a-Ga-Zn-O (cation ratio Ga:Zn = 1:5), 16 O atoms (those within 4 Å of the defect) at an O vacancy holding two H (charge 0; as two H on metals; the missing O was bonded to 1 Ga and 3 Zn; nearest metals Ga at 1.8 Å, Zn at 2.0 Å, Zn at 2.7 Å, Zn at 2.8 Å and Zn at 3.1 Å); DFT-r2SCAN (remark: not checked against measurements; a learned potential made the glass); initial-state contribution to the mean oxygen 1s binding-energy shift from the same atoms in the absence of the defect: 0.10 eV